Computed values

Task: estimate the rev-vdW-DF2 result for the Zr adatom defect in free-standing monolayer h-BN (remark: the electrons may not be bound; such values missed their lab check).
Answer: (0/1−) thermodynamic transition level above the valence band edge 4.20 eV and absolute (0/-1) transition level (vacuum level = 0) -1.77 eV